| formula | space group | case | theory | volume per atom [Å³/atom] |
|---|---|---|---|---|
| KCaAs | P4/nmm | - | DFT (r2SCAN) | 33 |
| tetragonal Ba4CaBi2O2 | #123 | - | MACE-MPA-0 (machine-learned potential) | 34 |
| rhombohedral Pb7S2SeTe4 | #160 | - | r²SCANh | 31 |
| cubic MnPd2Ga | #225 | - | hybrid DFT (HSE06) | 15 |
| tetragonal WPt2Cu | #123 | - | DFT (LDA) | 14 |
| monoclinic ordered Ta0.5Nb0.5As2 | #8 | - | DFT (PBEsol) | 18 |
| MoSTe | Cm | -3% uniaxial strain along [010] | HSE06+D3(BJ) | 20 |
| trigonal BaLu2Se3 | #164 | - | optB86b-vdW | 26 |
| cubic FeSi | #221 | at 9 gigapascals | DFT (r2SCAN) | 10 |
| monoclinic CaO2 | #15 | - | PET-OMat-S (machine-learned potential) | 13 |
| tetragonal La2Zn2AsSbO2 | #99 | +2.4% equibiaxial strain in (001) | GAM | 22 |
| Ti6Al2N | Fm-3m | - | DFT (r2SCAN) | 15 |
| hexagonal SrHSCl | #186 | - | hybrid DFT (HSE06) | 29 |
| 1T-HfSe2 | #164 | at 1.5 gigapascals | HSE06+D3(BJ) | 23 |
| Ge6S2SeTe3 | C2/m | - | PET-MAD-S 1.6 (machine-learned potential) | 24 |
| TiSi | Cmcm | - | PET-MAD-S 1.6 (machine-learned potential) | 15 |